Computed values

non-crystalline In–Ga–Zn oxide with [In]:[Ga]:[Zn] = 3:1:2, Zn atom (neighbours O at 1.90, 1.99 and 2.09 Å; H at 1.65 Å; nearest metal Zn at 2.77 Å; 1.65 Å from the defect) at an O vacancy holding one H (charge +1; as H on metal; the missing O was bonded to 1 In, 1 Ga and 2 Zn; nearest metals Zn at 2.0 Å, Zn at 2.0 Å, In at 2.5 Å, Ga at 2.9 Å and Ga at 3.2 Å) by r²SCAN (remark: such values missed their lab check; a learned potential made the glass) => C_Q (e²qQ/h) of ⁶⁷Zn 19.6 MHz, quadrupole asymmetry parameter η 0.49
amorphous InGaZnO4 (cooled at 3 K/ps), Zn atom (bonded to 4 O; 3.82 Å from the defect) (the higher in coupling of 2 such) at an O vacancy holding two H (charge 0; as two H on metals; the missing O was bonded to 2 In, 1 Ga and 1 Zn; nearest metals Ga at 1.7 Å, Zn at 2.0 Å, In at 2.2 Å, In at 2.6 Å and Zn at 3.3 Å) by HSE06 on r²SCAN geometries (remark: such values missed their lab check; a learned potential made the glass) => C_Q (e²qQ/h) of ⁶⁷Zn 27.1 MHz
non-crystalline In–Ga–Zn oxide with [In]:[Ga]:[Zn] = 1:3:6, Zn atom (bonded to 4 O; 3.75 Å from the defect) at interstitial H (charge -1; as a hydroxyl; nearest metals Zn at 2.4 Å, Zn at 2.7 Å, In at 2.7 Å, In at 2.7 Å and In at 2.8 Å) by r²SCAN (remark: such values missed their lab check; a learned potential made the glass; metals trap two of the electrons, and in HSE06 such forms are almost never as stable as charge +1; includes a lasting rearrangement of the glass) => C_Q (e²qQ/h) of ⁶⁷Zn -24.5 MHz, quadrupole asymmetry parameter η 0.33
non-crystalline In–Ga–Zn oxide with [In]:[Ga]:[Zn] = 5:1:6, Zn atom (bonded to 4 O; 3.18 Å from the defect) at interstitial H (charge -1; as H on metal; nearest metals Zn at 1.9 Å, In at 2.0 Å, In at 2.2 Å, Zn at 3.2 Å and Ga at 3.3 Å) by r²SCAN (remark: such values missed their lab check; a learned potential made the glass; usually not the lowest form at this charge) => C_Q (e²qQ/h) of ⁶⁷Zn -25.9 MHz, quadrupole asymmetry parameter η 0.82
amorphous In-Zn oxide (In:Zn = 1:5), Zn atom (bonded to 4 O; 2.59 Å from the defect) (the lower in coupling of 2 such) at interstitial H (charge -1; as a hydroxyl; nearest metals Zn at 2.3 Å, Zn at 2.3 Å, In at 2.5 Å, Zn at 2.6 Å and Zn at 2.6 Å) by r²SCAN (remark: such values missed their lab check; a learned potential made the glass; it may ionize in a larger cell; metals trap two of the electrons, and in HSE06 such forms are almost never as stable as charge +1; includes a lasting rearrangement of the glass) => C_Q (e²qQ/h) of ⁶⁷Zn -17.3 MHz, quadrupole asymmetry parameter η 0.11
amorphous gallium-zinc oxide (1:5 Ga:Zn), Zn atom (bonded to 4 O; 2.58 Å from the defect) at interstitial H (charge +1; as a hydroxyl; nearest metals Zn at 2.4 Å, Zn at 2.6 Å, Zn at 2.6 Å, Zn at 2.6 Å and Zn at 2.7 Å) by LAK on r²SCAN geometries (remark: such values missed their lab check; a learned potential made the glass) => C_Q (e²qQ/h) of ⁶⁷Zn 19.8 MHz
non-crystalline In–Ga–Zn oxide with [In]:[Ga]:[Zn] = 1:1:2, Zn atom (bonded to 4 O; 3.92 Å from the defect) at an O vacancy (charge +2; the missing O was bonded to 1 In, 1 Ga and 2 Zn; nearest metals Zn at 1.7 Å, In at 2.3 Å, Ga at 2.5 Å, Zn at 3.1 Å and Zn at 3.3 Å) by LAK on r²SCAN geometries (remark: such values missed their lab check; a learned potential made the glass; includes a lasting rearrangement of the glass) => C_Q (e²qQ/h) of ⁶⁷Zn -14.3 MHz
non-crystalline In–Ga–Zn oxide with [In]:[Ga]:[Zn] = 1:1:4, Zn atom (bonded to 4 O at 1.95 to 1.99 Å) (the higher in coupling of 2 such), defect-free, quenched sample 1 by r²SCAN with semicore states (remark: such values missed their lab check; a learned potential made the glass) => C_Q (e²qQ/h) of ⁶⁷Zn 3.5 MHz
amorphous In-Ga-Zn oxide (In:Ga:Zn = 2:1:1), Zn atom (bonded to 3 O; to 4 O without the defect; 2.26 Å from the defect) at an O vacancy (charge 0; the missing O was bonded to 2 In and 2 Zn; nearest metals In at 1.3 Å, In at 1.8 Å, Zn at 2.3 Å, Zn at 2.7 Å and Ga at 3.5 Å) by HSE06 on r²SCAN geometries (remark: such values missed their lab check; a learned potential made the glass; includes a lasting rearrangement of the glass) => C_Q (e²qQ/h) of ⁶⁷Zn 47.9 MHz
non-crystalline In–Ga–Zn oxide with [In]:[Ga]:[Zn] = 4:2:3, Zn atom (bonded to 4 O; 3.16 Å from the defect) at interstitial H (charge +1; as a hydroxyl; nearest metals Zn at 2.3 Å, Zn at 2.6 Å, Zn at 2.7 Å, In at 2.8 Å and In at 2.8 Å) by LAK on r²SCAN geometries (remark: such values missed their lab check; a learned potential made the glass) => C_Q (e²qQ/h) of ⁶⁷Zn 21.9 MHz
amorphous In-Zn oxide (In:Zn = 1:2), Zn atom (bonded to 5 O; to 4 O without the defect; 3.27 Å from the defect) at interstitial H (charge -1; as H on metal; nearest metals Zn at 1.6 Å, In at 2.3 Å, In at 2.5 Å, Zn at 2.8 Å and In at 3.1 Å) by LAK on r²SCAN geometries (remark: such values missed their lab check; a learned potential made the glass; the structure isn't a minimum in HSE06; usually not the lowest form at this charge; includes a lasting rearrangement of the glass) => C_Q (e²qQ/h) of ⁶⁷Zn 11.8 MHz
non-crystalline In–Ga–Zn oxide with [In]:[Ga]:[Zn] = 3:1:1, Zn atom (bonded to 3 O; to 4 O without the defect; 1.98 Å from the defect) at an O vacancy (charge 0; the missing O was bonded to 2 In and 2 Zn; nearest metals In at 1.8 Å, Zn at 2.0 Å, Zn at 2.1 Å, In at 2.4 Å and Zn at 3.2 Å) by LAK on r²SCAN geometries (remark: such values missed their lab check; a learned potential made the glass) => C_Q (e²qQ/h) of ⁶⁷Zn 35.6 MHz
amorphous In-Zn oxide (In:Zn = 1:3), Zn atom (bonded to 4 O at 1.95 to 2.06 Å), defect-free, quenched sample 2 by LAK on r²SCAN geometries (remark: such values missed their lab check; a learned potential made the glass) => C_Q (e²qQ/h) of ⁶⁷Zn 23.0 MHz